First-principles data

When FePS in #31 is calculated with r2SCAN (remark: without LO-TO splitting), the highest zone-center phonon frequency is 453 cm-1.
We ran r2SCAN on BaPbSi2O6 in #63 and found that its computed least direct gap with spin-orbit coupling is 4.42 eV.